gas-phase reaction BCl2(NMe2) → BCl(NMe2) + Cl by CCSD(T)//PBE0-D3(BJ) (remark: not checked against measurements) => bond dissociation energy at 298 K (as an enthalpy) 495.3 kJ/mol
gas-phase reaction Ni(C5Me5)2 → Ni(C5Me5) + C5Me5 by PBE0-D3(BJ) (remark: not checked against measurements; a ground state's spin is unsure) => bond dissociation energy at 298 K (as an enthalpy) 352.0 kJ/mol, ΔrS(298 K, 1 bar) 232 J/(mol K)
gas-phase reaction PMe2(nPr) → PMe2 + nPr by ωB97M-V//PBE0-D3(BJ) => bond dissociation energy at 298 K (as an enthalpy) 303.0 kJ/mol, G(products) − G(reactants) at 298 K and 1 bar 246 kJ/mol, G(products) − G(reactants) at 500 K and 1 bar 207 kJ/mol, G(products) − G(reactants) at 700 K and 1 bar 167 kJ/mol
gas-phase reaction InH2(OiPr) → InH2 + OiPr by r2SCAN-D4//PBE0-D3(BJ) (remark: not checked against measurements) => bond dissociation energy at 298 K (as an enthalpy) 313.9 kJ/mol